single bismuth atom on the (0001) face of zinc by RPBE (remark: the same calculation in r2SCAN+rVV10 missed its lab check on barriers) → hopping diffusion barrier in the easiest direction 0.106 eV
the transition state of the gas-phase silylation Ni(dmap)2 + Si2H6 → Ni(SiH3)(dmap) + SiH3OCH(CH2N(CH3)2)(CH3), triplet path; dmap: 1-dimethylamino-2-propoxide by ωB97X-D3(BJ) → magnitude of the imaginary frequency 238 cm-1, Ni-Si distance (additional bond between the two reactants) 2.79 Å, Ni-Si Mayer bond order (additional bond between the two reactants) 0.19, total Hirshfeld charge on the first reactant's atoms 0.22 e, net spin population on the first reactant's atoms 1.90
amorphous In-Ga-Zn oxide (In:Ga:Zn = 2:3:1), O atom (bonded to 1 In, 2 Ga and 1 Zn at 1.98 to 2.45 Å), defect-free, quenched sample 6 by HSE06 on r2SCAN geometries (remark: such values missed their lab check; a learned potential made the glass) → quadrupole coupling C_Q of ¹⁷O -1.59 MHz
indium gallium oxide (amorphous, 1 In per 5 Ga), Ga atom (neighbours O at 1.84, 1.85 and 1.87 Å; H at 1.58 Å; nearest metal Ga at 2.90 Å; 1.58 Å from the defect) at an O vacancy with one H 3.0 Å away (charge -1; as H on metal; the missing O was bonded to 3 Ga; the metals nearest to the vacant site are Ga at 1.4 Å, Ga at 1.7 Å, Ga at 2.2 Å, Ga at 3.5 Å and Ga at 3.5 Å) by r2SCAN meta-GGA (remark: not checked against measurements; a learned potential made the glass; metals trap two of the electrons, and in HSE06 such forms are almost never as stable as charge +1; includes a lasting rearrangement of the glass; without the cell's charged background, about 0.2 eV higher per unit of positive charge; with the core hole its sign may differ) → initial-state Ga 1s binding-energy shift (relative to its element's mean in the defect-free film) 0.09 eV, initial-state Ga 1s binding-energy shift (relative to the same atom without the defect) -0.21 eV
beta-Ga2O3, complex formed by Fe replacing Ga and Zn replacing Ga, charge 0, spin 2, on the Ga site with 4 O at a mean 1.84 Å and the Ga site with 6 O at a mean 2.00 Å, about C1 symmetry, nucleus: O with 1 Fe at 1.75 Å, 1 Zn at 2.03 Å and 1 Ga at 2.05 Å, 1.75 Å from the atom with the most spin by DD-PBE0 on HSE06 geometries → isotropic ¹⁷O hyperfine coupling a -7.33 MHz, axial ¹⁷O hyperfine coupling b (A∥ = a + 2b) 9.63 MHz, quadrupole coupling eQVzz/h of ¹⁷O -7.33 MHz, net spin on the atom (in its Voronoi cell) 0.026 electrons
diamond (C), complex formed by S on a lattice site and S on a lattice site, charge -1, spin 1/2, about Cs symmetry, nucleus: C with 3 C at 1.52 to 1.55 Å and 1 S at 2.10 Å, 2.1 Å from the atom with the most spin by r2SCAN on HSE06 geometries → net spin on the atom (in its Voronoi cell) 0.105 electrons
Al(CH3)3 on the (111) surface of rhodium precovered with 11.9 aluminum atoms per nm², in-plane cell area 1.01 nm² by rev-vdW-DF2 (remark: an adsorbed state may be short-lived; the search may have missed a lower arrangement of the layer) → net Bader charge on the adsorbate -0.16 e, work function change on adsorption 0.18 eV, highest harmonic wavenumber of the adsorbate 3002 cm-1
ferroelectric orthorhombic HfO2, complex formed by C replacing O and C replacing O, charge -1, spin 1/2, on the O site with 4 Hf at a mean 2.18 Å and the O site with 4 Hf at a mean 2.18 Å, about C1 symmetry, nucleus: Hf with 6 O at 2.05 to 2.42 Å and 1 C at 2.52 Å, 2.52 Å from the atom with the most spin by HSE06 hybrid DFT (remark: hardly checked against measurements for such a metal; the electron may be partly the host's own; the orbital term is left out, and may be large; the isotropic part lacks core polarization) → principal ¹⁷⁷Hf hyperfine value (smallest in size) 43.9 MHz, principal ¹⁷⁷Hf hyperfine value (middle in size) 46.0 MHz, principal ¹⁷⁷Hf hyperfine value (largest in size) 63.9 MHz
gallium zinc oxide (amorphous, 1 Ga per 1 Zn), O atom (neighbours Ga at 1.84 Å (which has 4 O), Zn at 1.97 Å (4 O), Zn at 2.02 Å (3 O), Zn at 2.18 Å (4 O); 2.63 Å from the defect) at an O vacancy holding one H (charge 0; as H on metal; the missing O was bonded to 1 Ga and 3 Zn; nearest metals Zn at 1.7 Å, Zn at 2.0 Å, Ga at 2.2 Å, Zn at 2.7 Å and Zn at 3.0 Å) by r2SCAN meta-GGA (remark: not checked against measurements; a learned potential made the glass; it may ionize in a larger cell; this form is never the stable one in HSE06) → isotropic ¹⁷O hyperfine coupling -94.0 MHz, principal ¹⁷O hyperfine value (smallest in size) -86.0 MHz, principal ¹⁷O hyperfine value (middle in size) -86.0 MHz, principal ¹⁷O hyperfine value (largest in size) -110 MHz
mono-F-terminated Ge(100)-(2×1) (one F bonded to each dimer atom), etch step (*Ge)2GeF2 + Br(g) → (*Ge)GeBrF2 + *Ge• (Br• breaking the Ge-Ge back bond; once the site has reacted with 1 F2), surface area of 1.28 nm² per cell by r2SCAN+rVV10 (remark: a structure isn't fully relaxed; its electronic state is in doubt) → length of the new Ge-Br bond in the product 2.27 Å
tungsten on the hafnium site near the a-HfO2/1L-WSe2 interface, a-HfO2 side, 1.8 Å from interface 1, site with 5 O nearest neighbors by HISS (remark: one site in one model; includes a wider rearrangement of the stack; the same calculation in HSE06 missed its lab check) → effective correlation energy U (charge +1) 1.12 eV
nitrogen vacancy (V_N) in the vicinity of the Al2SiO5/GaN(0001) interface, d = 6.1 Å from interface 2 into GaN, (000-1) N-face of GaN abutting Al2SiO5, NN: 4 Ga by HSE06 hybrid DFT (remark: one site in one model; a metastable level; this method missed its lab check) → transition level above valence band of GaN (+2/+1) 0.76 eV, transition level below conduction band of GaN (+2/+1) 2.45 eV, transition level above valence band of amorphous Al2SiO5 (+2/+1) 1.71 eV, transition level below conduction band of amorphous Al2SiO5 (+2/+1) 4.01 eV, transition level above valence band of GaN (0/-1) 3.21 eV, transition level below conduction band of GaN (0/-1) 0.00 eV
Ga dangling bond with three N back-bonds plus an added Br atom near the interface between SiO2 and the polar faces of GaN, depth 0.7 Å in the GaN, Ga-polar (0001) face against SiO2, interface 1 by HSE06 hybrid DFT (remark: one site in one model; the site was built around H, so may be tight; a lower structure may be missing; the passivant doesn't stay bonded at the defect; the defect moves or rebonds away from this site; not checked against measurements) → passivation reaction energy (negative if exothermic) exchanging atoms with Br2 molecules (Fermi level at mid-gap of GaN) -0.45 eV, passivation reaction energy (negative if exothermic) from HBr, releasing 1/2 H2 (Fermi level at mid-gap of GaN) 0.10 eV
added Ir atom in a-Si4O5N2, +2 charge state, Fermi level at the middle of the gap, averaged over supercells using the most stable site in each by DD-PBE0 on r2SCAN geometries (remark: not checked against measurements; a learned potential made the glass) → solution energy (against a free Ir atom) -0.82 eV
Q³ α-cristobalite SiO2(101) surface (4.9 SiOH nm⁻²), band of the bend of OH bonded to Si (mixed with the Si-O stretch of OH bonded to Si; motion of the slab's own bonds; the higher in wavenumber of 2 such; 2 modes per cell) at the reacting site before the step O-SiMe3* + SiCl4 → O-SiCl3* + SiMe3Cl (earlier: SiMe3(NMe2) binds at O-H and loses NMe2 as HNMe2), in-plane cell area of 1.6 nm² by r2SCAN+rVV10 (remark: such values missed their lab check in r2SCAN+rVV10) → harmonic wavenumber (intensity-weighted mean) 976 cm-1
ZrHfO4 [Pc], Si replacing Hf, net spin moment: 0 μB for charge 0, 1 μB for charge -1, metastable defect configuration for charge 0 by r2SCAN meta-GGA (remark: from an extrapolated curve; such barriers missed their lab check, and real ones can be far lower) → classical capture barrier from the configuration-coordinate curves (electron capture at charge 0) 0.28 eV, Marcus capture barrier (electron capture at charge 0) 0.23 eV
(0001)-oriented α-Al2O3 with its surface hydroxylated to 15.3 bridging OH per nm², Si atom (in SiH; bonded to H, and to 3 O of the surface) of the adsorbed product of the step O-H* + (O)2SiHCl* → (O)3SiH* + HCl (earlier: SiHCl3 binds at O-H and loses Cl as HCl, then the grafted group loses Cl as HCl to another O-H), coverage = 0.73/nm2 by HSE06 ΔSCF on r2SCAN+rVV10 geometries (remark: its lab check passed, but had no case like this; the product may have lower forms) → core-level Si 2p3/2 binding energy (from the vacuum level of the adsorbate-free surface, calibrated to one measured line) 105.75 eV
inward oxygen diffusion at RuAl(100) (Al-terminated), most weakly bound O adatom at a coverage of 9.8 atoms/nm² (7 per cell), the rest remaining adsorbed, from its most stable surface site to its most stable subsurface site within 2.15 Å of the surface by BEEF-vdW + harmonic transition-state theory on rescaled rev-vdW-DF2 geometries and vibrations (remark: not checked against measurements; the layer reconstructs the surface, and other reconstructions may be lower; a whole plane shifted sideways, so it may depend on the slab's size; rough, as the saddle is mainly a motion of other atoms; the saddle leads to a state with another adatom moved) → log10 of the rate constant in s⁻¹ (200 °C) 1.3, log10 of the rate constant in s⁻¹ (300 °C) 3.4, log10 of the rate constant in s⁻¹ (400 °C) 4.9
paraguanajuatite (Bi2Se3), Sb replacing Se, 6c site, 3-fold coordinated by bismuth, average site–Bi distance 2.85 Å by HSE06 hybrid DFT → distance from the Sb atom to its nearest neighbour, Se (charge +5) 2.56 Å, displacement of the Sb atom from the lattice site (charge +5) 1.53 Å, distance from the Sb atom to its nearest neighbour, Bi (charge -1) 2.97 Å, displacement of the Sb atom from the lattice site (charge -1) 0.41 Å
Cl on O's site in amorphous In-Ga-Zn oxide (In:Ga:Zn = 2:2:1), mean over sites by HISS (remark: a learned potential made the glass; not checked against measurements; a lower hop is often missed; one hop doesn't show how mobile it is; the sites that gave a value needn't be typical) → lowest single-hop barrier (charge +1, Cl moves to another place) 1.26 eV
bare, unpassivated (10-10) AlN, C atom (bonded to 3 H and C; one of 2 alike) of intact adsorbed acetylacetone (enol), coverage = 1.08/nm2 by PBEsol ΔSCF on r2SCAN+rVV10 geometries (remark: not checked against measurements; at best metastable, as a reacted form is lower) → core-level C 1s binding-energy shift (relative to C bonded to 3 H and C in gaseous Hacac, a mean over 2 such atoms) -1.00 eV
Sn at the Σ17 (530)[001] symmetric tilt grain boundary in bcc Mo, substituting for Mo, 1.15 solute atoms per nm² by LAK + Landauer transport (remark: the same calculation in r2SCAN missed its lab check on pure metals' clean boundaries; may not be converged) → specific resistance added to the clean boundary's 0.038 fΩ m², specific resistance 0.975 fΩ m², mean electron reflection probability 53.0 %, Landauer conductance per area 0.5432 ×10¹⁵ S/m²
W [Pm-3n], Br–vacancy complex, the lowest of the inequivalent W sites, equilibrium vacancy concentration, 1 bar each of HBr and H2, compound formation suppressed by r2SCAN meta-GGA (remark: not checked against measurements) → log10 of the solubility in Br atoms per host atom (100 °C) -81.7, log10 of the solubility in Br atoms per host atom (400 °C) -47.4, log10 of the solubility in Br atoms per host atom (800 °C) -31.3
a bilayer of HfSSe (Se-Hf-S from the bottom) on GaSe in AbbA CbA stacking, sites lettered from the bottom, anions in capitals, strained to a common lattice by optB86b-vdW (remark: not checked against measurements; sensitive to the choice of valence shells) → energy relative to AbbA BaC stacking -14.20 meV per unit cell, interlayer spacing between the facing atomic planes 3.105 Å
SiC [P63mc], interstitial Li at the Si core of the Frank partial of vacancy type, 4H polytype, Burgers vector 1/4[0001], line along ⟨11-20⟩, fault plane (0001), lowest core structure found, one defect per 12.3 Å of line by r2SCAN meta-GGA (remark: this method missed its lab check in Si; the clean core has a lower form, which was corrected for) → binding energy to the dislocation (positive if they attract, Fermi level 0.57 eV above the valence band) 1.43 eV, binding energy to the dislocation (positive if they attract, Fermi level 1.74 eV above the valence band) 1.43 eV
HCl_ad → Cl_ad + H_ad on WSi2(112) (tetragonal, Si termination, preadsorbed N at 7.2 nm⁻²), in-plane cell area 1.24 nm² by RPBE//rev-vdW-DF2 (remark: the surface itself rearranges; the saddle has no imaginary mode on a rigid slab) → reverse activation barrier from the separately adsorbed products 1.99 eV
Al3Ni2 [P-3m1], off-center O on the Ni site by r2SCAN meta-GGA (remark: not checked against measurements; a lower pair with a displaced host atom isn't counted) → formation energy relative to that of O's most stable site (extreme Ni-rich limit, where a native defect costs no energy) 0.25 eV
amorphous phase of GeSe, reaction Ge-Se + H2O → Ge-OH + H-Se of one molecule with one Ge-Se bond, at one 2.47 Å bond picked as typical, with the attacked Ge bonded to 2 Se and 2 Ge, and the leaving Se to 3 Ge at angles of 111° and 116° to the bond by r2SCAN on r2SCAN+rVV10 geometries (remark: the same calculation in r2SCAN+rVV10 missed its lab check on reaction energies; a learned potential made the glass) → reaction energy (from the free gas and the empty glass, negative if favourable) 1.21 eV
Fe_Ga defect near the interface between amorphous Al2O3 and the amorphous InGa3Zn2O8 beneath it, a-InGa3Zn2O8 side, 0.4 Å from interface 1, site with 4 O nearest neighbors by HSE06 hybrid DFT (remark: one site in one model) → net spin moment (charge state +1) 4 μB, length of the Fe atom's shortest bond, to O (charge state +1) 1.701 Å, intrinsic atomic orbital (IAO) charge of the Fe atom (charge state +1) 1.74 e, largest Hirshfeld spin of one atom, on Fe (charge state +1) 3.40 μB
(0001) face of beta-Si3N4 carrying 6.0 NH2 and 6.0 NH groups per square nanometer, etch step (*N)2(*NH)Si(OH) + H2O(g) + NH3(g) → (*N)2Si(OH)2···*NH2 + NH3(g) (H2O adding across the Si-N back bond (to *NH), with NH3 as the proton's relay), simulation cell of 1.50 nm² by HSE06-D3(BJ)//r2SCAN+rVV10 (remark: r2SCAN+rVV10 missed its lab check on barriers; a higher saddle may lie on the way; a lower path may exist; the saddle covers only a later part of the step) → activation barrier (from the adsorbed state) 2.75 eV, transition-state energy (relative to the separated reactants) 1.83 eV
Al(C2H5)3 adsorbed on Al-terminated θ-CuAl2(001) precovered with 1.1 iPr-amd per nm², 1.83 nm² cell, iPr-amd: N,N'-diisopropylacetamidinate by rev-vdW-DF2 (remark: this method missed its lab check on clean surfaces; the surface itself rearranges; the layer rearranges into a higher form than its reference, and a lower one may exist) → adsorption energy (negative if bound) -1.16 eV
near-interfacial V_Ge center in a SiO2-on-Ge(001) stack, depth 7.7 Å in Ge (interface 1), site coordinated by 4 Ge by HSE06 hybrid DFT (remark: one site in one model; this method missed its lab check) → isotropic Ge-73 hyperfine coupling of the atom with the most spin (charge state -1) -130.7 MHz